Simulation summary

* C12H11NO7 (P-1): r2SCAN+rVV10 formation energy from the elements -0.31 eV/atom